DFT results

Mn4 Sb3 Te1 (P-6m2, No. 187), (0001) surface plane by RPBE (remark: on (0001), next to Mn) → DFT-RPBE N2 dissociation barrier starting from the gas-phase molecule 3.43 eV, DFT-RPBE transition state energy for dissociative chemisorption of N2 3.433 eV
O6 Pb1 Ti2 (C2/m, No. 12) by DFT-r2SCAN → magnetic moment per atom 0.00 μB per atom
SrNb31N32 (Pm-3m), (100) surface by DFT-r2SCAN → surface energy per unit area 0.87 J m⁻²
Ag1 K5 O2 Se1 (P4/mmm, No. 123) by DFT-HSE06 → calculated minimum direct energy gap 2.90 eV